First-principles data

[one-shot HSE06 on r2SCAN+rVV10 orbitals and geometries] a free-standing (010) film of 6 cation layers cut from monoclinic (P21/c) HfO2, with 1 × (O replaced by 2 F) on each face per 26 Å² cell (remark: not checked against measurements): surface energy (mean of both faces, relative to the crystal and free HF and H2O at 0 K) = 0.26 J m-2, total energy referenced to the monoclinic (P21/c) bulk crystal and isolated HF and H2O at T = 0 K = 69.8 meV per cation, oxygen-to-fluorine substitution energy of the bare film per O replaced by 2 F (reactant HF, byproduct H2O, negative if favorable) = -1.937 eV, ionisation energy change ΔIE from the bare film (bulk band-edge reference, two-face average) = 0.05 eV
[r2SCAN on r2SCAN+rVV10 geometries] free-standing (111) slab of monoclinic (P21/c) ZrO2 with 5 cation layers, with 3 NH3 taken up on each face per 49 Å² cell (remark: not checked against measurements): surface energy (mean of both faces, relative to the crystal and free NH3 at 0 K) = 0.40 J m-2, formation energy relative to monoclinic P21/c bulk and gas-phase NH3 at 0 K = 124.0 meV per cation, energy of adsorption on the initially bare film, per NH3 (negative when energetically favoured) = -0.965 eV